Relaxed structures from a DFT study of the reaction O-GaEt2* + N2H4 → O-GaEt(NHNH2)* + C2H6 (co-reactant's ligand exchange; following O-H* + GaEt3 → O-GaEt2* + C2H6; the grafted Ga is bonded to one O and one OH of the surface) on α-cristobalite SiO2(101) with 4.9 single silanols per nm²

They can include metastable forms, forms that only their symmetry keeps from distorting, and reference structures, such as a clean host or a free molecule. Many lattices were held, and may come from another functional. Learned potentials proposed many of the starting structures, and made any amorphous part.

A slab (4 C, 1 Ga, 29 H, 2 N, 64 O and 32 Si atoms), relaxed in r2SCAN+rVV10 with the first 40 atoms held:
132
Lattice="12.8567 0 0 -2.0524 12.6918 0 0 0 25" pbc="T T F"
H 7.08 2.814 6
H 3.353 5.987 6
H -0.375 9.16 6
H 8.755 12.333 6
H 1.73 0.184 6.474
H 10.859 3.357 6.474
H 7.132 6.53 6.474
H 3.405 9.703 6.474
O 5.86 1.102 7.332
O 2.133 4.275 7.332
O 11.262 7.448 7.332
O 7.535 10.621 7.332
Si 6.589 2.542 7.355
Si 2.862 5.715 7.355
Si -0.866 8.888 7.355
Si 8.264 12.061 7.355
Si 2.254 0.295 7.843
O 9.267 0.518 7.774
Si 11.383 3.467 7.843
O 5.539 3.691 7.774
Si 7.656 6.64 7.843
O 1.812 6.864 7.774
Si 3.929 9.813 7.843
O 10.941 10.037 7.774
O 0 2.816 7.898
O 9.129 5.989 7.898
O 5.402 9.162 7.898
O 1.675 12.335 7.898
Si 5.232 0.017 8.345
O 2.383 1.84 8.29
Si 1.505 3.19 8.345
O 11.512 5.013 8.29
Si 10.634 6.363 8.345
O 7.785 8.186 8.29
Si 6.907 9.536 8.345
O 4.058 11.358 8.29
O 7.806 2.577 8.414
O 4.078 5.75 8.414
O 0.351 8.923 8.414
O 9.481 12.096 8.414
Si 9.099 1.72 8.847
Si 5.38 4.893 8.848
Si 1.649 8.065 8.848
O 10.411 2.667 8.868
O 6.682 5.849 8.865
O 2.955 9.016 8.867
Si 10.782 11.24 8.856
O -0.774 12.197 8.867
O 5.245 0.643 9.83
O 1.548 3.813 9.837
O 10.681 6.998 9.827
O 6.934 10.166 9.832
O 8.841 1.158 10.337
O 5.197 4.306 10.339
O 1.433 7.458 10.328
O 10.602 10.691 10.368
O 0.148 2.092 11.237
O 9.285 5.272 11.217
Si 4.633 0.368 11.298
Si 0.921 3.516 11.287
Si 10.045 6.702 11.274
O 5.542 8.49 11.288
Si 6.31 9.914 11.299
O 1.828 11.631 11.297
O 9.015 7.885 11.649
O 3.606 1.567 11.661
O -0.15 4.672 11.657
O 5.298 11.115 11.663
Si 9.41 1.306 11.84
Si 1.986 7.644 11.839
O 10.879 0.639 11.899
Si 5.722 4.505 11.857
Si -1.739 10.835 11.898
O 3.454 6.994 11.985
O 7.194 3.866 12.055
O -0.263 10.24 12.106
O 5.856 6.064 12.249
Si 12.372 1.069 12.318
O 9.586 2.861 12.274
Si 8.733 4.235 12.339
O 2.09 9.188 12.253
O 5.831 0.437 12.382
O 2.064 3.525 12.429
O 11.217 6.696 12.393
Si 4.967 7.414 12.36
O 7.502 9.909 12.396
Si 1.297 10.593 12.446
O -1.677 12.391 12.382
Si -0.307 5.853 12.749
Si 3.422 2.717 12.787
O 4.685 3.725 12.819
O 0.976 6.821 12.81
Si 8.806 9.033 12.775
O 10.087 10.023 12.849
Si 5.079 12.258 12.8
O 8.428 0.536 12.858
O 12.436 1.71 13.815
O 8.902 4.938 13.807
H 12.346 2.663 13.937
O 4.989 8.02 13.861
O 1.573 11.21 13.878
H 1.403 0.024 14.245
H 9.773 4.851 14.213
O -0.545 5.098 14.186
O 8.538 8.345 14.223
H 5.813 8.376 14.21
O 3.189 2.076 14.264
H 8.648 7.388 14.272
O 4.866 11.621 14.271
H 3.976 11.277 14.422
H 3.918 1.566 14.636
H 0.58 8.352 14.749
H -1.007 9.096 14.744
H -0.208 5.543 14.97
N -0.622 12.573 15.257
H 10.235 12.59 15.28
C -0.229 8.691 15.401
H 10.906 11.11 15.498
H 1.58 0.805 15.655
Ga 1.025 11.373 15.675
H 4.997 0.407 15.834
N -1.881 12.087 15.764
H -0.662 7.805 15.888
C 0.279 9.707 16.425
C 2.321 12.571 16.571
H 3.124 1.618 17.04
H 1.061 9.251 17.044
H -0.52 9.986 17.122
H 3.033 11.932 17.108
C 3.737 0.868 17.552
H 4.486 1.422 18.128
H 3.087 0.361 18.272

A slab (4 C, 1 Ga, 29 H, 2 N, 64 O and 32 Si atoms), relaxed in r2SCAN+rVV10 with the first 40 atoms held:
132
Lattice="12.8567 0 0 -2.0524 12.6918 0 0 0 25" pbc="T T F"
H 7.08 2.814 6
H 3.353 5.987 6
H -0.375 9.16 6
H 8.755 12.333 6
H 1.73 0.184 6.474
H 10.859 3.357 6.474
H 7.132 6.53 6.474
H 3.405 9.703 6.474
O 5.86 1.102 7.332
O 2.133 4.275 7.332
O 11.262 7.448 7.332
O 7.535 10.621 7.332
Si 6.589 2.542 7.355
Si 2.862 5.715 7.355
Si -0.866 8.888 7.355
Si 8.264 12.061 7.355
Si 2.254 0.295 7.843
O 9.267 0.518 7.774
Si 11.383 3.467 7.843
O 5.539 3.691 7.774
Si 7.656 6.64 7.843
O 1.812 6.864 7.774
Si 3.929 9.813 7.843
O 10.941 10.037 7.774
O 0 2.816 7.898
O 9.129 5.989 7.898
O 5.402 9.162 7.898
O 1.675 12.335 7.898
Si 5.232 0.017 8.345
O 2.383 1.84 8.29
Si 1.505 3.19 8.345
O 11.512 5.013 8.29
Si 10.634 6.363 8.345
O 7.785 8.186 8.29
Si 6.907 9.536 8.345
O 4.058 11.358 8.29
O 7.806 2.577 8.414
O 4.078 5.75 8.414
O 0.351 8.923 8.414
O 9.481 12.096 8.414
Si 1.652 8.063 8.849
Si 9.112 1.721 8.856
O 10.407 2.682 8.866
Si 5.377 4.892 8.857
O 6.68 5.85 8.864
O 2.953 9.023 8.866
Si 10.78 11.236 8.851
O -0.774 12.191 8.867
O 5.225 0.65 9.83
O 1.51 3.853 9.808
O 10.652 7.014 9.822
O 6.915 10.187 9.824
O 1.469 7.456 10.335
O 10.558 10.639 10.335
O 8.977 1.153 10.372
O 5.188 4.332 10.359
O 9.147 5.377 11.217
O 5.415 8.551 11.232
Si 4.494 0.498 11.265
O 0.062 2.214 11.261
Si 0.849 3.637 11.259
Si 9.954 6.783 11.25
Si 6.227 9.95 11.255
O 1.654 11.776 11.296
O 3.548 1.754 11.564
O -0.193 4.848 11.551
O 8.935 7.999 11.568
O 5.213 11.172 11.59
Si 9.426 1.405 11.913
Si 5.616 4.556 11.907
Si 1.907 7.726 11.87
Si 11.039 10.868 11.865
O -0.36 10.231 12.109
O 7.097 3.96 12.177
O 3.372 7.125 12.193
O 2.039 9.305 12.159
O -1.693 12.437 12.198
O 10.888 0.841 12.283
O 9.473 2.973 12.276
O 5.758 6.135 12.257
O 5.698 0.497 12.379
Si 12.474 1.162 12.421
O 2.001 3.72 12.373
Si 8.642 4.353 12.374
O 11.091 6.793 12.403
Si 4.922 7.505 12.381
O 7.372 9.973 12.4
Si 1.177 10.66 12.386
Si -0.418 5.947 12.719
Si 8.707 9.107 12.728
Si 4.982 12.356 12.655
O 8.331 0.598 12.821
Si 3.276 2.791 12.826
O 0.83 6.974 12.819
O 9.968 10.111 12.826
O 4.572 3.801 12.864
O 8.903 5.063 13.825
O 5.194 8.216 13.833
O 0.014 1.78 13.87
O 1.421 11.21 13.864
H 0.984 1.83 14.053
H 9.824 5.033 14.129
O -0.745 5.205 14.135
H 6.115 8.167 14.133
O 8.352 8.359 14.136
O 4.608 11.61 14.125
O 2.94 2.049 14.169
H 8.696 7.464 14.249
H -0.298 4.366 14.304
H 5.094 10.786 14.295
H 6.377 2.152 14.403
H 3.892 1.172 14.883
H 7.918 2.755 15.005
H 2.726 8.252 14.961
H 6.212 4.572 15.134
Ga 2.746 11.361 15.086
C 6.89 2.525 15.295
N 4.27 0.478 15.658
H 0.384 12.465 15.85
C 6.186 3.752 15.855
C 2.409 8.628 15.936
H 1.329 8.789 15.891
H 6.951 1.713 16.03
H 5.131 3.556 16.07
H 4.949 0.951 16.249
H 4.24 9.732 16.33
C 3.159 9.908 16.312
N 3.102 0.191 16.501
H 2.691 1.103 16.701
H 2.597 7.835 16.666
H 6.664 4.103 16.773
H 2.879 10.248 17.315

A slab (4 C, 1 Ga, 29 H, 2 N, 64 O and 32 Si atoms), relaxed in r2SCAN+rVV10 with the first 40 atoms held:
132
Lattice="12.8567 0 0 -2.0524 12.6918 0 0 0 25" pbc="T T F"
H 7.08 2.814 6
H 3.353 5.987 6
H -0.375 9.16 6
H 8.755 12.333 6
H 1.73 0.184 6.474
H 10.859 3.357 6.474
H 7.132 6.53 6.474
H 3.405 9.703 6.474
O 5.86 1.102 7.332
O 2.133 4.275 7.332
O 11.262 7.448 7.332
O 7.535 10.621 7.332
Si 6.589 2.542 7.355
Si 2.862 5.715 7.355
Si -0.866 8.888 7.355
Si 8.264 12.061 7.355
Si 2.254 0.295 7.843
O 9.267 0.518 7.774
Si 11.383 3.467 7.843
O 5.539 3.691 7.774
Si 7.656 6.64 7.843
O 1.812 6.864 7.774
Si 3.929 9.813 7.843
O 10.941 10.037 7.774
O 0 2.816 7.898
O 9.129 5.989 7.898
O 5.402 9.162 7.898
O 1.675 12.335 7.898
Si 5.232 0.017 8.345
O 2.383 1.84 8.29
Si 1.505 3.19 8.345
O 11.512 5.013 8.29
Si 10.634 6.363 8.345
O 7.785 8.186 8.29
Si 6.907 9.536 8.345
O 4.058 11.358 8.29
O 7.806 2.577 8.414
O 4.078 5.75 8.414
O 0.351 8.923 8.414
O 9.481 12.096 8.414
Si 1.652 8.063 8.849
Si 9.112 1.721 8.856
O 10.406 2.682 8.865
Si 5.377 4.892 8.857
O 6.68 5.85 8.863
O 2.952 9.023 8.864
Si 10.779 11.236 8.851
O -0.774 12.19 8.866
O 5.226 0.653 9.829
O 1.509 3.854 9.808
O 10.651 7.013 9.821
O 6.916 10.189 9.823
O 1.471 7.456 10.334
O 10.557 10.638 10.334
O 8.976 1.153 10.372
O 5.192 4.329 10.358
O 9.147 5.381 11.224
O 5.417 8.555 11.231
Si 4.495 0.502 11.263
O 0.059 2.221 11.264
Si 0.849 3.643 11.26
Si 9.954 6.787 11.251
Si 6.228 9.953 11.254
O 1.654 11.78 11.29
O 3.549 1.757 11.565
O -0.19 4.856 11.553
O 8.938 8.006 11.564
O 5.215 11.176 11.59
Si 9.427 1.405 11.913
Si 5.619 4.556 11.907
Si 1.911 7.73 11.868
Si 11.041 10.871 11.864
O -0.358 10.231 12.103
O 7.1 3.961 12.182
O 5.762 6.137 12.249
O 3.375 7.128 12.191
O 2.043 9.31 12.152
O -1.689 12.441 12.191
O 10.888 0.839 12.279
O 9.476 2.974 12.275
O 5.698 0.499 12.379
Si 12.474 1.163 12.42
O 2.002 3.722 12.374
Si 8.645 4.353 12.38
O 11.093 6.801 12.401
Si 4.926 7.506 12.378
O 7.374 9.977 12.398
Si 1.179 10.664 12.38
Si -0.415 5.957 12.72
Si 8.709 9.112 12.727
Si 4.983 12.358 12.655
O 8.331 0.601 12.823
Si 3.278 2.795 12.827
O 0.833 6.983 12.82
O 9.97 10.116 12.827
O 4.573 3.806 12.864
O 8.908 5.058 13.833
O 5.2 8.211 13.832
O 0.011 1.775 13.872
O 1.42 11.215 13.857
H 0.98 1.828 14.055
H 9.829 5.026 14.135
O -0.745 5.22 14.138
H 6.121 8.158 14.133
O 8.355 8.363 14.134
O 4.609 11.613 14.125
O 2.945 2.052 14.17
H -0.271 4.402 14.331
H 8.712 7.474 14.259
H 5.101 10.795 14.302
H 6.398 2.164 14.401
H 3.889 1.173 14.884
H 2.73 8.255 14.917
H 7.912 2.792 15.048
Ga 2.743 11.358 15.083
H 6.158 4.563 15.175
C 6.884 2.53 15.311
N 4.267 0.475 15.657
H 0.375 12.475 15.83
C 6.137 3.728 15.88
C 2.414 8.611 15.899
H 1.333 8.763 15.862
H 6.95 1.703 16.029
H 5.083 3.501 16.067
H 4.943 0.946 16.252
H 4.236 9.722 16.316
C 3.154 9.892 16.294
N 3.096 0.178 16.493
H 2.614 7.807 16.614
H 2.691 1.087 16.718
H 6.586 4.072 16.815
H 2.869 10.218 17.3

A slab (4 C, 1 Ga, 29 H, 2 N, 64 O and 32 Si atoms), relaxed in r2SCAN+rVV10 with the first 40 atoms held:
132
Lattice="12.8567 0 0 -2.0524 12.6918 0 0 0 25" pbc="T T F"
H 7.08 2.814 6
H 3.353 5.987 6
H -0.375 9.16 6
H 8.755 12.333 6
H 1.73 0.184 6.474
H 10.859 3.357 6.474
H 7.132 6.53 6.474
H 3.405 9.703 6.474
O 5.86 1.102 7.332
O 2.133 4.275 7.332
O 11.262 7.448 7.332
O 7.535 10.621 7.332
Si 6.589 2.542 7.355
Si 2.862 5.715 7.355
Si -0.866 8.888 7.355
Si 8.264 12.061 7.355
Si 2.254 0.295 7.843
O 9.267 0.518 7.774
Si 11.383 3.467 7.843
O 5.539 3.691 7.774
Si 7.656 6.64 7.843
O 1.812 6.864 7.774
Si 3.929 9.813 7.843
O 10.941 10.037 7.774
O 0 2.816 7.898
O 9.129 5.989 7.898
O 5.402 9.162 7.898
O 1.675 12.335 7.898
Si 5.232 0.017 8.345
O 2.383 1.84 8.29
Si 1.505 3.19 8.345
O 11.512 5.013 8.29
Si 10.634 6.363 8.345
O 7.785 8.186 8.29
Si 6.907 9.536 8.345
O 4.058 11.358 8.29
O 7.806 2.577 8.414
O 4.078 5.75 8.414
O 0.351 8.923 8.414
O 9.481 12.096 8.414
Si 9.109 1.72 8.855
O 10.408 2.678 8.867
Si 5.379 4.894 8.854
O 6.681 5.85 8.865
Si 1.651 8.063 8.851
O 2.953 9.021 8.865
Si 10.779 11.236 8.853
O -0.775 12.192 8.866
O 5.223 0.653 9.829
O 1.52 3.838 9.819
O 10.656 7.013 9.82
O 6.923 10.189 9.821
O 1.467 7.457 10.337
O 10.563 10.649 10.341
O 8.945 1.153 10.365
O 5.196 4.332 10.357
O 9.189 5.347 11.218
O 5.438 8.533 11.216
Si 4.526 0.454 11.274
O 0.077 2.178 11.252
Si 0.853 3.603 11.265
Si 9.971 6.767 11.253
Si 6.242 9.937 11.254
O 1.691 11.734 11.287
O 3.559 1.696 11.608
O -0.182 4.809 11.58
O 8.943 7.971 11.579
O 5.222 11.148 11.598
Si 9.412 1.376 11.904
Si 5.651 4.558 11.896
Si 1.922 7.709 11.872
Si 11.057 10.851 11.872
O -0.34 10.216 12.093
O 10.88 0.787 12.208
O 7.124 3.952 12.162
O 3.393 7.101 12.162
O 2.052 9.28 12.188
O -1.678 12.419 12.235
O 9.489 2.94 12.289
O 5.784 6.13 12.262
O 5.73 0.48 12.376
Si 12.449 1.128 12.397
O 2.002 3.657 12.394
Si 8.672 4.329 12.377
O 11.121 6.788 12.392
Si 4.937 7.498 12.369
O 7.392 9.956 12.392
Si 1.196 10.644 12.405
Si -0.404 5.93 12.729
Si 8.72 9.088 12.734
Si 4.995 12.315 12.685
O 8.343 0.566 12.829
Si 3.32 2.791 12.8
O 4.599 3.796 12.847
O 0.861 6.934 12.821
O 9.989 10.084 12.827
O 8.927 5.046 13.824
O 5.191 8.218 13.818
O -0.102 1.78 13.859
O 1.419 11.226 13.863
H 0.841 1.818 14.102
H 9.845 5.015 14.138
H 6.105 8.159 14.139
O 8.361 8.351 14.145
O 4.619 11.571 14.137
O 2.988 2.11 14.205
O -0.755 5.209 14.151
H -0.319 4.37 14.34
H 8.714 7.462 14.277
H 5.031 10.703 14.275
H 6.485 2.153 14.376
H 3.679 1.479 14.735
H 2.663 8.287 14.83
H 8.019 2.75 15.008
H 6.273 4.541 15.178
Ga 2.697 11.412 15.16
C 6.991 2.5 15.28
N 4.302 0.514 15.675
H 2.377 0.013 15.825
C 2.339 8.613 15.82
H 1.262 8.794 15.768
C 6.27 3.7 15.877
H 7.047 1.662 15.984
H 5.223 3.473 16.099
H 4.981 0.907 16.323
H 4.18 9.671 16.282
C 3.101 9.86 16.271
N 3.12 0.156 16.51
H 2.503 7.776 16.506
H 6.748 4.038 16.8
H 2.846 1.007 16.999
H 2.824 10.139 17.294

A slab (4 C, 1 Ga, 29 H, 2 N, 64 O and 32 Si atoms), relaxed in r2SCAN+rVV10 with the first 40 atoms held:
132
Lattice="12.8567 0 0 -2.0524 12.6918 0 0 0 25" pbc="T T F"
H 7.08 2.814 6
H 3.353 5.987 6
H -0.375 9.16 6
H 8.755 12.333 6
H 1.73 0.184 6.474
H 10.859 3.357 6.474
H 7.132 6.53 6.474
H 3.405 9.703 6.474
O 5.86 1.102 7.332
O 2.133 4.275 7.332
O 11.262 7.448 7.332
O 7.535 10.621 7.332
Si 6.589 2.542 7.355
Si 2.862 5.715 7.355
Si -0.866 8.888 7.355
Si 8.264 12.061 7.355
Si 2.254 0.295 7.843
O 9.267 0.518 7.774
Si 11.383 3.467 7.843
O 5.539 3.691 7.774
Si 7.656 6.64 7.843
O 1.812 6.864 7.774
Si 3.929 9.813 7.843
O 10.941 10.037 7.774
O 0 2.816 7.898
O 9.129 5.989 7.898
O 5.402 9.162 7.898
O 1.675 12.335 7.898
Si 5.232 0.017 8.345
O 2.383 1.84 8.29
Si 1.505 3.19 8.345
O 11.512 5.013 8.29
Si 10.634 6.363 8.345
O 7.785 8.186 8.29
Si 6.907 9.536 8.345
O 4.058 11.358 8.29
O 7.806 2.577 8.414
O 4.078 5.75 8.414
O 0.351 8.923 8.414
O 9.481 12.096 8.414
Si 9.108 1.722 8.847
O 10.409 2.679 8.864
Si 5.377 4.889 8.855
O 6.679 5.847 8.866
Si 1.651 8.069 8.858
O 2.959 9.017 8.866
Si 10.774 11.237 8.85
O -0.774 12.187 8.867
O 5.294 0.646 9.826
O 1.541 3.832 9.823
O 10.669 7.009 9.821
O 6.89 10.16 9.837
O 8.94 1.151 10.349
O 5.181 4.292 10.346
O 10.505 10.671 10.337
O 1.462 7.526 10.372
O 0.107 2.136 11.22
O 9.163 5.363 11.202
O 1.803 11.632 11.202
Si 4.612 0.366 11.259
Si 0.883 3.559 11.265
Si 9.983 6.759 11.254
O 5.493 8.513 11.342
Si 6.271 9.935 11.308
O 3.571 1.569 11.552
O -0.142 4.76 11.606
O 8.979 7.973 11.595
O 5.259 11.141 11.678
Si 11.059 10.845 11.848
Si 9.429 1.402 11.871
Si 5.646 4.48 11.887
Si 1.903 7.726 11.918
O -0.327 10.207 11.934
O 10.886 0.771 12.147
O 7.136 3.902 12.128
O 9.553 2.971 12.229
O 3.377 7.12 12.187
Si 8.674 4.321 12.349
O 5.73 6.046 12.265
O -1.664 12.404 12.26
O 5.758 0.416 12.405
Si 12.445 1.108 12.37
O 2.042 3.56 12.395
O 11.134 6.736 12.391
Si 4.937 7.44 12.427
O 1.995 9.271 12.385
O 7.466 9.978 12.394
Si 1.165 10.684 12.371
Si 3.348 2.656 12.732
Si -0.396 5.881 12.748
O 8.355 0.665 12.826
O 4.619 3.658 12.834
O 0.862 6.894 12.846
Si 8.764 9.087 12.754
O 10.053 10.059 12.848
Si 5.068 12.317 12.772
O -0.161 1.802 13.826
O 8.898 5.016 13.81
O 1.25 11.468 13.756
O 5.145 8.025 13.936
H 3.218 0.907 14.111
H 0.755 1.761 14.146
O 3.012 1.86 14.113
H 9.805 4.972 14.148
O -0.741 5.144 14.161
H 6.061 8.225 14.182
O 8.399 8.354 14.162
O 4.945 11.61 14.238
H -0.409 4.245 14.278
H 8.719 7.451 14.286
H -0.456 8.92 14.392
H 2.827 8.971 14.52
H 3.571 10.37 14.882
H 5.136 12.16 15.004
N 2.919 9.673 15.255
C -0.249 9.186 15.435
Ga 1.082 10.647 15.476
H 4.998 0.419 15.655
H 1.078 7.479 15.769
H -1.195 9.567 15.837
H 4.253 8.477 16.136
H -0.582 7.162 16.22
C 0.188 7.941 16.212
N 3.53 9.127 16.442
C 4.829 0.031 16.666
H 2.663 0.135 16.66
C 1.397 12.073 16.794
H 2.818 8.576 16.911
H 3.567 11.996 16.886
H 0.417 8.171 17.26
H 4.956 0.871 17.357
H 1.259 11.678 17.806

A slab (4 C, 1 Ga, 29 H, 2 N, 64 O and 32 Si atoms), relaxed in r2SCAN+rVV10 with the first 40 atoms held:
132
Lattice="12.8567 0 0 -2.0524 12.6918 0 0 0 25" pbc="T T F"
H 7.08 2.814 6
H 3.353 5.987 6
H -0.375 9.16 6
H 8.755 12.333 6
H 1.73 0.184 6.474
H 10.859 3.357 6.474
H 7.132 6.53 6.474
H 3.405 9.703 6.474
O 5.86 1.102 7.332
O 2.133 4.275 7.332
O 11.262 7.448 7.332
O 7.535 10.621 7.332
Si 6.589 2.542 7.355
Si 2.862 5.715 7.355
Si -0.866 8.888 7.355
Si 8.264 12.061 7.355
Si 2.254 0.295 7.843
O 9.267 0.518 7.774
Si 11.383 3.467 7.843
O 5.539 3.691 7.774
Si 7.656 6.64 7.843
O 1.812 6.864 7.774
Si 3.929 9.813 7.843
O 10.941 10.037 7.774
O 0 2.816 7.898
O 9.129 5.989 7.898
O 5.402 9.162 7.898
O 1.675 12.335 7.898
Si 5.232 0.017 8.345
O 2.383 1.84 8.29
Si 1.505 3.19 8.345
O 11.512 5.013 8.29
Si 10.634 6.363 8.345
O 7.785 8.186 8.29
Si 6.907 9.536 8.345
O 4.058 11.358 8.29
O 7.806 2.577 8.414
O 4.078 5.75 8.414
O 0.351 8.923 8.414
O 9.481 12.096 8.414
Si 9.109 1.723 8.846
O 10.409 2.679 8.864
Si 5.377 4.888 8.853
O 6.678 5.848 8.866
Si 1.652 8.069 8.857
O 2.959 9.017 8.866
Si 10.775 11.237 8.851
O -0.774 12.187 8.867
O 5.29 0.636 9.831
O 1.535 3.832 9.824
O 10.671 7.011 9.82
O 6.89 10.161 9.837
O 8.942 1.155 10.349
O 5.179 4.285 10.34
O 10.508 10.668 10.337
O 1.465 7.528 10.372
O 0.11 2.134 11.227
O 9.159 5.362 11.189
Si 9.977 6.759 11.246
O 1.773 11.635 11.203
Si 4.598 0.36 11.261
Si 0.881 3.561 11.268
O 5.466 8.528 11.332
Si 6.256 9.945 11.304
O 3.572 1.577 11.551
O -0.148 4.759 11.611
O 8.966 7.971 11.578
O 5.26 11.163 11.67
Si 9.432 1.409 11.87
Si 5.644 4.483 11.879
Si 1.897 7.73 11.92
Si 11.049 10.838 11.854
O -0.34 10.197 11.959
O 7.133 3.905 12.123
O 10.886 0.777 12.152
O 9.552 2.978 12.231
O 5.731 6.055 12.235
O 3.371 7.124 12.197
Si 8.671 4.326 12.343
O -1.674 12.396 12.265
O 5.737 0.395 12.418
Si 12.447 1.106 12.377
O 2.043 3.566 12.394
O 11.123 6.736 12.388
Si 4.933 7.443 12.417
O 1.992 9.277 12.382
O 7.445 9.97 12.4
Si 1.151 10.688 12.384
Si 3.349 2.663 12.731
Si -0.404 5.885 12.749
Si 8.746 9.075 12.744
O 8.358 0.669 12.823
O 4.617 3.67 12.831
O 0.85 6.902 12.841
O 10.03 10.052 12.842
Si 5.062 12.331 12.778
O -0.156 1.796 13.834
O 8.891 5.037 13.798
O 1.251 11.474 13.764
O 5.168 8.016 13.927
H 3.248 0.926 14.129
O 3.014 1.872 14.114
H 9.793 4.987 14.147
O 8.378 8.324 14.145
H 0.76 1.758 14.151
O -0.747 5.159 14.168
H 6.092 8.174 14.174
H -0.406 4.265 14.297
H 8.692 7.416 14.252
O 4.939 11.693 14.277
H 2.887 9.195 14.351
H -0.29 8.904 14.62
H 5.668 11.898 14.869
H 3.705 10.389 15.088
N 2.968 9.697 15.237
H 10.968 10.755 15.374
Ga 1.2 10.741 15.537
C -0.216 9.366 15.613
H 4.048 8.165 15.92
H 10.487 9.185 16.001
C -1.575 9.938 16.032
H 4.404 0.178 16.226
H 0.072 8.557 16.297
N 3.384 8.83 16.312
H 1.929 0.765 16.487
H 2.564 8.3 16.592
C 1.655 12.21 16.761
H -1.544 10.338 17.049
C 2.52 0.323 17.296
H 2.228 11.787 17.595
H 2.84 1.146 17.943
H -0.211 12.388 17.881

A slab (4 C, 1 Ga, 29 H, 2 N, 64 O and 32 Si atoms), relaxed in r2SCAN+rVV10 with the first 40 atoms held:
132
Lattice="12.8567 0 0 -2.0524 12.6918 0 0 0 25" pbc="T T F"
H 7.08 2.814 6
H 3.353 5.987 6
H -0.375 9.16 6
H 8.755 12.333 6
H 1.73 0.184 6.474
H 10.859 3.357 6.474
H 7.132 6.53 6.474
H 3.405 9.703 6.474
O 5.86 1.102 7.332
O 2.133 4.275 7.332
O 11.262 7.448 7.332
O 7.535 10.621 7.332
Si 6.589 2.542 7.355
Si 2.862 5.715 7.355
Si -0.866 8.888 7.355
Si 8.264 12.061 7.355
Si 2.254 0.295 7.843
O 9.267 0.518 7.774
Si 11.383 3.467 7.843
O 5.539 3.691 7.774
Si 7.656 6.64 7.843
O 1.812 6.864 7.774
Si 3.929 9.813 7.843
O 10.941 10.037 7.774
O 0 2.816 7.898
O 9.129 5.989 7.898
O 5.402 9.162 7.898
O 1.675 12.335 7.898
Si 5.232 0.017 8.345
O 2.383 1.84 8.29
Si 1.505 3.19 8.345
O 11.512 5.013 8.29
Si 10.634 6.363 8.345
O 7.785 8.186 8.29
Si 6.907 9.536 8.345
O 4.058 11.358 8.29
O 7.806 2.577 8.414
O 4.078 5.75 8.414
O 0.351 8.923 8.414
O 9.481 12.096 8.414
Si 9.109 1.723 8.845
O 10.409 2.68 8.864
Si 5.377 4.89 8.856
O 6.679 5.848 8.866
Si 1.648 8.069 8.856
O 2.96 9.013 8.867
Si 10.776 11.237 8.85
O -0.773 12.188 8.867
O 5.293 0.631 9.834
O 1.541 3.837 9.821
O 10.67 7.01 9.82
O 6.901 10.147 9.843
O 8.947 1.148 10.345
O 10.521 10.667 10.338
O 5.187 4.303 10.352
O 1.422 7.533 10.364
O 0.134 2.118 11.212
O 9.17 5.359 11.199
O 1.813 11.606 11.22
Si 4.617 0.342 11.27
Si 0.891 3.551 11.264
Si 9.988 6.757 11.253
Si 6.284 9.931 11.316
O 5.505 8.511 11.365
O 3.58 1.548 11.568
O -0.151 4.733 11.618
O 8.982 7.969 11.597
O 5.284 11.151 11.67
Si 11.078 10.832 11.85
Si 9.452 1.399 11.861
Si 5.656 4.481 11.894
Si 1.9 7.703 11.902
O -0.312 10.184 11.948
O 10.907 0.766 12.133
O 7.146 3.9 12.127
O 3.374 7.067 12.075
O 9.567 2.968 12.219
Si 8.686 4.316 12.346
O 5.74 6.045 12.292
O -1.643 12.39 12.263
O 5.761 0.386 12.422
Si 12.468 1.096 12.364
O 2.057 3.558 12.386
O 11.142 6.731 12.387
Si 4.907 7.422 12.41
O 2.016 9.238 12.399
O 7.475 9.975 12.411
Si 1.183 10.65 12.389
Si 3.356 2.65 12.733
O 8.388 0.653 12.82
O 4.631 3.648 12.834
Si -0.395 5.867 12.751
O 0.875 6.863 12.839
Si 8.776 9.077 12.762
O 10.064 10.053 12.847
Si 5.088 12.322 12.774
O -0.145 1.793 13.82
O 8.914 5.008 13.808
O 1.266 11.429 13.777
O 4.965 8.005 13.931
H 3.226 0.921 14.134
H 0.773 1.764 14.136
O 3.003 1.869 14.12
H 9.823 4.972 14.14
O -0.748 5.145 14.171
O 8.436 8.347 14.174
H -0.418 4.246 14.293
H 8.726 7.433 14.28
H 5.833 8.188 14.312
O 4.951 11.696 14.277
H -0.315 8.763 14.458
H 3.168 9.066 14.738
H 5.749 11.722 14.812
H 3.655 10.557 15.056
N 3.033 9.822 15.41
C -0.17 9.105 15.489
Ga 1.114 10.602 15.492
H 10.848 10.277 15.555
H 4.896 0.47 15.712
H 0.274 8.255 16.024
H 10.644 8.633 16.139
C -1.516 9.478 16.117
H 2.519 0.064 16.619
C 4.68 0.125 16.728
N 3.631 9.365 16.664
H 3.314 8.407 16.792
C 1.297 12.063 16.809
H 3.475 12.19 17.027
H -1.398 9.83 17.146
H 4.696 1.008 17.376
H 3.168 9.899 17.397
H 1.126 11.693 17.828
